Task: estimate the HSE06 ΔSCF on r2SCAN geometries result for the Hf–Ge complex (HfY–GeY) in cubic Y<sub>2</sub>O<sub>3</sub> (charge 0, on the Y site with 6 O at 2.28 Å and the Y site with 6 O at 2.25 to 2.33 Å, atom: Ge with 3 O at 2.00 to 2.05 Å, part of the defect) (remark: such values missed their lab check).
Answer: Ge 2p BE shift referenced to the germanium-on-yttrium defect with charge +1 -1.58 eV